Computed values

At the r²SCAN+rVV10 with HSE06 band edges level, Pd (111) deposited on InF₃ (0001) (remark: this method failed a lab check: a barrier's change between two metals on one substrate) shows a Schottky barrier Φn of 1.75 eV and a Schottky barrier Φp of 4.69 eV.

At the r²SCAN+rVV10 with HSE06 band edges level, YB₆ (111) deposited on HfSe₂ (0001) (remark: this method failed a lab check: a barrier's change between two metals on one substrate) shows a Schottky barrier Φn of 0.19 eV and a Schottky barrier Φp of 0.81 eV.

According to r2SCAN, F_i at the TiN(111)/4H-SiC(0001) interface (0.76×10¹⁴ cm⁻²) (remark: an idealized interface; this method failed its lab check on Si and Ge) has a ΔΦBn (doped − undoped) of 0.12 eV.

According to r²SCAN+rVV10 with dielectric-dependent hybrid r²SCAN band edges, F-43m InAs(100) on F-43m CdS(100), fit 2 (remark: this method missed its lab check) has a band offset CBM(InAs) − CBM(CdS) of -0.95 eV.

At the r²SCAN+rVV10 with HSE06 band edges level, MgF₂ (100)/LaGaO₃ (100) shows a band offset VBM(MgF₂) − VBM(LaGaO₃) of -2.41 eV and a band offset CBM(MgF₂) − CBM(LaGaO₃) of 1.72 eV.

According to r2SCAN, a CoGa contact to ZnO (0001) has an interface energy of 1.16 J/m2.

According to a dielectric-dependent hybrid + SOC, the interface of SrTiO₃ with BaHf₀.₂₅Ge₀.₇₅O₃, (001) orientation, at the in-plane lattice constant of NdGaO₃ has a band offset VBM(SrTiO₃) − VBM(BaHf₀.₂₅Ge₀.₇₅O₃) of 0.322 eV, a calculated band gap Eg of SrTiO₃ of 3.520 eV and a calculated band gap Eg of BaHf₀.₂₅Ge₀.₇₅O₃ of 3.938 eV.

At the HSE06 + SOC level, the interface of GaAs with In₀.₂₅Al₀.₄₃₇₅Ga₀.₃₁₂₅As₀.₅P₀.₅, (001) orientation, at the in-plane lattice constant of GaAs shows a band offset CBM(In₀.₂₅Al₀.₄₃₇₅Ga₀.₃₁₂₅As₀.₅P₀.₅) − CBM(GaAs) of 0.241 eV, a band offset VBM(GaAs) − VBM(In₀.₂₅Al₀.₄₃₇₅Ga₀.₃₁₂₅As₀.₅P₀.₅) of 0.445 eV, a calculated band gap Eg of GaAs of 1.304 eV and a calculated band gap Eg of In₀.₂₅Al₀.₄₃₇₅Ga₀.₃₁₂₅As₀.₅P₀.₅ of 1.990 eV.

At the r2SCAN level, a Nb₃Hf gate on a-ZrO₂ (remark: a learned potential made the glass) shows a metal work function after separation from the dielectric of 3.743 eV and a rigid work of separation of 3.580 J/m2.

According to r²SCAN+rVV10, the ruthenium diboride-structured RuB₂ (110)–AgMg (110) interface has an interfacial cleavage energy of 2.75 J/m2, a metal–substrate work of adhesion Wa (not exceeding 2σ_metal) of 2.18 J/m2, a contact angle θ of 0 degrees and an interlayer distance at the interface of 1.92 Å.

According to r²SCAN with HSE06 band edges, a ScIr contact to InAlP₂ (001) (remark: this method failed its lab check) has a Schottky barrier Φn of 0.94 eV and a Schottky barrier Φp of 1.29 eV.

According to r²SCAN+rVV10, the PtP₂ (100)/CaZrO₃ (010) interface has a work of separation (WoS) of 1.47 J/m2, a shortest distance across the interface of 1.64 Å and an interface dipole (ID) of 2.15 eV.

According to r²SCAN+rVV10, the NbB₂ (0001)/SrZn₂P₂ (0001) interface (remark: this method failed a lab check: work of separation) has a work of separation (WoS) of 2.78 J/m2.

According to r²SCAN with HSE06 band edges, Tl on AlGaN2(0001) (remark: this method failed its lab check) has a Schottky barrier Φn of 1.34 eV and a Schottky barrier Φp of 2.84 eV.

According to r2SCAN, TaZr on amorphous HfO2 (remark: a learned potential made the glass; this method failed a lab check: effective work function on HfO₂) has an effective work function of the metal on the dielectric of 3.556 eV.

According to r²SCAN+rVV10 with HSE06 band edges, P63/mmc Cd(10-10) on P21/c Ca3WO6(001) (remark: this method failed a lab check: a barrier's change between two metals on one substrate) has a Schottky barrier Φn of 0.51 eV and a Schottky barrier Φp of 4.11 eV.

At the r²SCAN with hybrid band edges level, amorphous Ho2O3 on monolayer MoS2 (remark: a learned potential made the glass; this method failed its lab check; 4f levels left out) shows a band offset CBM(Ho₂O₃) − CBM(MoS₂) of 3.129 eV and a band offset VBM(MoS₂) − VBM(Ho₂O₃) of 0.026 eV.

According to r2SCAN, Si(001)/ScSi(010) heterointerface with Sn atoms occupying Si sites (1.69×10¹⁴ cm⁻²) (remark: the Fermi level reaches a band edge; an idealized interface; this method failed its lab check) has an n-type SBH of -0.04 eV and a barrier height for hole injection from the contact of 0.82 eV.

According to r2SCAN, S substituting for Si at the CoSi₂(110)/Si(110) interface (1.59×10¹⁴ cm⁻²) (remark: an idealized interface; this method failed its lab check) has a ΔΦBn (doped − undoped) of -0.08 eV.

At the r²SCAN+rVV10 level, the Zr₉S₂ (001)/SnO₂ (100) interface shows a shortest distance across the interface of 2.02 Å and an interface dipole (ID) of -2.22 eV.

At the r²SCAN with hybrid band edges level, a-Al₀.₇Ti₀.₃O₁.₂N₀.₃ on top of GaN (remark: a learned potential made the glass) shows a band offset VBM(GaN) − VBM(Al₀.₇Ti₀.₃O₁.₂N₀.₃) of 0.432 eV.

According to r²SCAN with HSE06 band edges, a NiGa contact to AlGaN₂ (000-1) (remark: this method failed its lab check) has a Schottky barrier Φn of 2.05 eV and a Schottky barrier Φp of 2.13 eV.

At the r²SCAN+rVV10 with HSE06 band edges level, MgAl₂O₄ (100)/LaSeF (10-10) shows a band offset VBM(MgAl₂O₄) − VBM(LaSeF) of -2.60 eV and a band offset CBM(MgAl₂O₄) − CBM(LaSeF) of 2.22 eV.

According to r²SCAN with HSE06 band edges, a Nb₃Sn contact to AlGaN₂ (10-10) (remark: this method failed its lab check) has a Schottky barrier Φn of 1.81 eV and a Schottky barrier Φp of 2.37 eV.

At the r²SCAN+rVV10 with HSE06 band edges level, TaNi₃ (001) deposited on SiO₂ (101) (P4₁2₁2) (remark: this method failed a lab check: a barrier's change between two metals on one substrate) shows a Schottky barrier Φn of 2.88 eV and a Schottky barrier Φp of 4.67 eV.

According to r²SCAN+rVV10 with HSE06 band edges, WSTe on HfSeS (remark: unreliable, as it has next to no gap) has a band offset CBM(WSTe) − CBM(HfSeS) of 1.514 eV.

According to r²SCAN+rVV10, the NiAl (110)/TiCoSb (110) interface has a shortest distance across the interface of 2.46 Å and an interface dipole (ID) of 1.14 eV.

At the r²SCAN+rVV10 level, F-43m NbFeSb(110) on Fm-3m ZrO2(110) shows a work of separation (WoS) of 1.78 J/m2, a shortest distance across the interface of 1.96 Å and an interface dipole (ID) of 1.34 eV.

According to r²SCAN+rVV10, the CaTe (100)/ferroelectric orthorhombic ZrO₂ (100) interface has a work of separation (WoS) of 0.63 J/m2, a shortest distance across the interface of 2.33 Å and an interface dipole (ID) of -0.43 eV.

According to r²SCAN+rVV10, the AlGa₃N₄ (010) [wurtzite (11-20)]/AlGaN₂ (100) [wurtzite (11-20)] interface has a work of separation (WoS) of 5.02 J/m2, a shortest distance across the interface of 1.88 Å and an interface dipole (ID) of 0.24 eV.

According to r²SCAN+rVV10 with HSE06 band edges, single-layer PbI₂ in contact with NiSi₂ (111) (remark: this method failed a lab check: a barrier's change between two contacts, against spectra) has a Schottky barrier Φp of 2.361 eV.

According to r²SCAN with HSE06 band edges, a HfRh₃ contact to Ga₂AsSb (110) (remark: this method failed its lab check) has a Schottky barrier Φn of 0.13 eV and a Schottky barrier Φp of 0.28 eV.